DFT results

| Formula | Symmetry | System | Functional | Remark | Formation energy E_f [eV] |
|---|---|---|---|---|---|
| CdI2-type ferrous iodide | - | v_I⁰, 24-atom simulation cell, I-rich chemical potentials | rev-vdW-DF2 | - | 1.32 |
| tetragonal B1 Cu2 Ga1 Se4 | #82 | Se_i⁰, 32-atom supercell, elemental reference states | DFT (PBE) | doubtful: it includes the strain energy of another functional's geometry | 3.30 |
| rhombohedral Na2 Nb1 O6 Ta1 | #146 | Ta_i⁰, 40-atom supercell, elemental reference states | PET-OMat-S (machine-learned potential) | - | 2.51 |
| triclinic Ge1 O8 Si2 Sn1 | #1 | v_O⁰ (site 2 of 8), 24-atom supercell, elemental reference states | DFT (r2SCAN) | - | 3.75 |
| rhombohedral As1 Ga1 P1 Tl1 | #160 | As_Ga⁰, 28-atom supercell, elemental reference states | PBEsol+D3(BJ) | doubtful: it includes the strain energy of another functional's geometry | 1.80 |
| AlSnN2H | P-6m2 | neutral Al-on-Sn antisite, 30-atom cell, from the pure elements | DFT (PBEsol) | - | -0.89 |
| triclinic Cd1 Mg1 O4 Zn2 | #1 | v_Zn⁰ (site 1 of 2), 32-atom supercell, elemental reference states | DFT (PBEsol) | - | 5.89 |
| LiCH3S3 | Pna21 | neutral C vacancy, 64-atom cell, from the pure elements | PBE+D4 | doubtful: it includes the strain energy of another functional's geometry | -0.35 |
| InAlAsSb | Pmm2 | neutral In vacancy, 32-atom cell, from the pure elements | DFT (PBE) | doubtful | 2.09 |
| trigonal Ge1 Si3 | #156 | Ge_Si⁰ (next to 1 Ge and 3 Si), -1.5% biaxial (0001) strain, 36-atom supercell, Si-rich conditions | PET-MAD-S 1.6 (machine-learned potential) | - | -0.09 |
| monoclinic Si6 Ti1 W1 Zr1 | #3 | v_Zr⁰, 36-atom supercell, elemental reference states | PET-OMat-S (machine-learned potential) | - | 3.52 |
| tetragonal N1 Ta1 V1 | #129 | neutral vanadium on the Ta site, 24-atom supercell, elemental reference states | DFT (PBEsol) | - | 0.37 |